DFT results

compound	symmetry	system	method	result
SrNiAu2	R3m	-	PBEsol	DOS within ~0.2 eV of EF 0.511 states/eV per atom; average band velocity magnitude at EF 5.430 10⁵ m/s; Voigt–Reuss–Hill shear modulus 23.77 GPa; Hill-averaged Young's modulus 63.43 GPa; C11 131.8 GPa; C12 56.38 GPa
La₂CoSn	R3m	(112̄0)-plane biaxial strain: +0.8%	r²SCAN+SOC	theoretical VBM–CBM gap 0.0 eV
WPdNi4	F-43m	-	HISS	theoretical VBM–CBM gap 0.0 eV
Mg₂PN₃	Cmc2₁	+1% axial strain along [001] at fixed cross-section	PBEsol	E_strain 0.662 meV atom⁻¹; uniaxial stress (+ tensile, − compressive) 1.954 GPa
Zn₂CdS₂Se	Cmc2₁	-	r2SCAN	density 4.788 g/cm3; ⟨dNN⟩ 2.391 Å; cell parameter a 12.04 Å; unit-cell edge length b 6.883 Å; c-axis lattice parameter 6.466 Å; mean nearest-neighbour (NN) distance of zinc for a coordination number of 4 2.369 Å
La₂Cu₃Ge	Pmm2	-	r²SCAN+SOC	E_form -0.4 eV atom⁻¹
CsK₂Br₃	P3̄m1	-	HSE06	cell parameter a 4.863 Å; c-axis lattice parameter 12.01 Å; density 3.045 g/cm3; ⟨dNN⟩ 3.411 Å
Hf2TaS2Se4	P3m1	-	r²SCAN+D3(BJ)	density 7.315 g/cm3; ⟨dNN⟩ 2.585 Å; cell parameter a 3.625 Å; c-axis lattice parameter 18.31 Å; Ta-site bond length averaged over the 6 nearest neighbours 2.568 Å
SrPb₂SnTe₄	P4/mmm	-	MACE-MPA-0 (machine-learned potential)	Voigt–Reuss–Hill shear modulus 20.02 GPa; Hill-averaged Young's modulus 51.05 GPa; C11 64.43 GPa; C12 36.85 GPa; C13 11.60 GPa; C33 91.06 GPa
Cs2PoBrCl5	I4mm	-	LDA	theoretical VBM–CBM gap 2.5 eV
Zr₂S	P3̄m1	-	AM05	DOS within ~0.2 eV of EF 0.463 states/eV per atom; average band velocity magnitude at EF 3.272 10⁵ m/s
Ag2AuTlTiTe4	P-42m	-	PBEsol	C44 -0.35 GPa
Hg₃S₂Te	I4̄m2	-	PBEsol	C44 16.48 GPa; Hill-averaged Poisson ratio 0.383; polycrystalline P-wave velocity 3.015 km/s; transverse elastic wave velocity in the polycrystal 1.312 km/s; elastic Debye temperature θD 144.7 K
NbRu₃	I4/mmm	at the lattice parameters of NbAl₃	r2SCAN	⟨dNN⟩ 2.711 Å; Ru-site bond length averaged over the 12 nearest neighbours 2.821 Å
In₃GaN₃Sb	Pm	-	BEEF-vdW	E_form 0.3 eV atom⁻¹
Ag2HgGeTe4	I-4	-1.5% biaxial strain in the (001) plane	MACE-MPA-0 (machine-learned potential)	E_strain 1.407 meV atom⁻¹; mean in-plane stress (negative in compression) -0.440 GPa